{"compound": "bare (111) face of copper", "system": "reaction SiMe3(NEt2) → C7H18NSi* + H* (by C-H scission; SiMe3(NEt2) = (diethylamino)trimethylsilane), 0.88 nm² cell", "method": "r²SCAN+rVV10", "C–H separation at the saddle point for the bond that breaks [angstrom]": 1.83, "lower bound on the imaginary frequency of the transition state [1/cm]": 409, "zero-point correction to the activation energy measured from the separated reactants [eV]": -0.20}
{"compound": "bare (0001) face of ruthenium", "system": "reaction PhCOOH → C7H5O2* + H* (by C-H scission; PhCOOH = benzoic acid), 1.01 nm² cell", "method": "r²SCAN+rVV10", "C–H separation at the saddle point for the bond that breaks [angstrom]": 1.67, "lower bound on the imaginary frequency of the transition state [1/cm]": 913}
{"compound": "bare (110) face of molybdenum", "system": "reaction Ta(NMe2)5 → TaC8H23N4* + C2H6N* + H* (in which further bonds part too; Ta(NMe2)5 = pentakis(dimethylamido)tantalum), 1.12 nm² cell", "method": "r²SCAN+rVV10", "remark": "other bonds change too", "C–H separation at the saddle point for the bond that breaks [angstrom]": 1.51, "lower bound on the imaginary frequency of the transition state [1/cm]": 975, "zero-point correction to the activation energy measured from the separated reactants [eV]": -0.30}
{"compound": "bare W(110)", "system": "reaction SiMe(NMe2)3 → C7H20N3Si* + H* (by C-H scission; SiMe(NMe2)3 = tris(dimethylamino)(methyl)silane), 1.13 nm² cell", "method": "r²SCAN+rVV10", "C–H separation at the saddle point for the bond that breaks [angstrom]": 1.36, "lower bound on the imaginary frequency of the transition state [1/cm]": 908}